Calculated properties

Formula, Case, Theory, Largest Cl–V–N bond angle [deg]
gaseous VCl3(NMe2), name: trichloro(dimethylamido)vanadium, ωB97X-D3(BJ), 110